Calculated properties

Task: estimate the r²SCAN+rVV10 result for monoclinic (P21/c) HfO2 (clamped to the polar phase's (001) plane at 0% biaxial strain, in its own lowest orientation).
Answer: β angle 98.7 °, volume/cation 34.01 Å3 and average in-plane stress (positive = tensile, negative = compressive) -0.7 GPa